When the reaction benzotriazole → C6H4N3* + H* (by N-H scission, opening one of the surface's Si-O bonds) on amorphous SiO2 with 4.1 OH per nm² (1.45 nm² cell) is calculated with r²SCAN+rVV10 (remark: one patch of a glass that a learned potential made; the slab has a lower form), the Bader charge of the reacting Si atom at the transition state is 3.30 e, the Bader charge of the reacting O atom at the transition state is -1.55 e and the Bader charge of the reacting H atom at the transition state is 0.59 e.